Simulation summary

We ran harmonic transition-state theory on RPBE//rev-vdW-DF2 on the reaction Ru(dmpd)2* → Ru(CH3C(CH2)CHC(CH2)CH2)(dmpd)* + H* on Ru(10-15) (dmpd: 2,4-dimethylpentadienyl) and found that its log10(kf/s⁻¹) at 200 °C is 7.1, its log10(kf/s⁻¹) at 300 °C is 8.1, its log10(kf/s⁻¹) at 400 °C is 8.8, its log10 of the reverse rate coefficient in s⁻¹ per surface site at 300 °C, for unit coverages of the reacting species is -6.4 and its base-10 logarithm of the reactive sticking coefficient at 300 °C is 0.0.
When the N2H4* + O* → NH2NH* + OH* step on the (321) surface of Mo is calculated with harmonic transition-state theory on RPBE//rev-vdW-DF2 (remark: the barrier may be too low, as DFT didn't follow the whole path), the lg(kf/s⁻¹) at 200 °C, site-normalised, unit coverages is 8.0, the lg(kf/s⁻¹) at 300 °C, site-normalised, unit coverages is 8.7, the lg(kf/s⁻¹) at 400 °C, site-normalised, unit coverages is 9.2 and the log10 of the reverse rate coefficient in s⁻¹ per surface site at 300 °C, for unit coverages of the reacting species is 5.4.